Computed values

Compound; System; Method; Remark; d(C–H) [Å]; z coordinate relative to the highest non-hydrogen atom of the slab without adsorbate [Å]
amorphous SiO2 with a surface OH density of 4.1 nm⁻²; "C atom (in C8H20HfO4; bonded to 3 H and C; C-C 1.51 Å) of reacted Hf(OEt)4 (split into C6H15HfO3 (on O) and C2H5O (on Si)), surface coverage 0.34 nm⁻²"; r2SCAN+rVV10; "one small patch, and a learned potential made the glass; the surface is metastable, as it has a lower form; other products may be lower"; 1.09; 1.2